DFT results

At the PET-MAD-S 1.6 (machine-learned potential) level, a neutral Ba-on-La antisite in BaLa2Se3 (P-3m1) (24-atom supercell, referenced to the pure elements) shows a ΔE_f of 0.09 eV. According to r2SCAN+SOC, a neutral N vacancy (site 4 of 4) in Zr7TiN8 (P4/mmm) (32-atom cell, from the pure elements) (remark: doubtful: it includes the strain energy of another functional's geometry) has a ΔE_f of 3.72 eV. According to r2SCAN+rVV10, a neutral Cu vacancy in Y3CuO (Cmcm) (30-atom cell, from the pure elements) has a ΔE_f of 1.25 eV. At the r2SCAN+SOC level, a neutral Pd vacancy (next to 2 Al, 2 Hf and 8 Pd) in HfPd6Al (P4/mmm) (32-atom supercell, referenced to the pure elements) shows a ΔE_f of 1.87 eV. According to SevenNet-l3i5 (machine-learned potential), a neutral Se-on-S antisite (site 1 of 3) in Pb4S3Se (P2/m) (32-atom supercell, referenced to the pure elements) (remark: doubtful: it includes the strain energy of another functional's geometry) has a ΔE_f of 0.06 eV. According to SevenNet-0 (machine-learned potential), a neutral O vacancy (site 4 of 4) in Ba3TaSn2O9 (P2/m) (30-atom supercell, referenced to the pure elements) has a ΔE_f of 3.14 eV. At the DFT (LDA) level, a neutral P vacancy (next to 4 Ga) in Ga4AlP2As3 (P1) (30-atom supercell, referenced to the pure elements) (remark: doubtful: it includes the strain energy of another functional's geometry) shows a ΔE_f of 3.41 eV. At the DFT (r2SCAN) level, a neutral C vacancy in Nb2CuC MAX phase (32-atom supercell, referenced to the pure elements) shows a ΔE_f of 2.51 eV. At the PET-MAD-S 1.6 (machine-learned potential) level, a neutral N-on-C antisite (next to 2 Hf and 4 Ta) in Hf2Ta2C3N (Pmmm) (32-atom cell, from the pure elements) shows a ΔE_f of -0.90 eV. At the MACE-MPA-0 (machine-learned potential) level, a neutral Sn vacancy (site 4 of 4) in SiSn (P3m1) (32-site supercell, μ_Sn at the Sn-rich limit) shows a ΔE_f of 2.21 eV. According to DFT (r2SCAN), a neutral Mg-on-In antisite (site 4 of 4) in SrMg2In9 (P4/mmm) (24-atom cell, from the pure elements) has a ΔE_f of -0.11 eV. According to PET-OMat-S (machine-learned potential), a neutral N vacancy (site 4 of 8) in In2Ga3Al3N8 (Cm) (32-atom supercell, referenced to the pure elements) has a ΔE_f of 4.52 eV. At the LAK level, a neutral Ge vacancy (site 4 of 4) in Sn3Ge4Si5 (P1) (24-atom supercell, referenced to the pure elements) (remark: doubtful: it includes the strain energy of another functional's geometry) shows a ΔE_f of 1.64 eV. At the DFT-PBEsol level, a neutral O vacancy in a sheet of CaOCl (24-atom supercell, referenced to the pure elements) shows a ΔE_f of 0.80 eV. According to DFT (LDA), a neutral Bi-on-Ag antisite in Cs4Ag2PBi (Amm2) (32-atom supercell, referenced to the pure elements) (remark: doubtful: it includes the strain energy of another functional's geometry) has a ΔE_f of 0.19 eV. At the DFT-PBEsol level, a neutral Sb vacancy (site 2 of 2) in In2AsSb (P1) (32-atom supercell, referenced to the pure elements) shows a ΔE_f of 2.17 eV.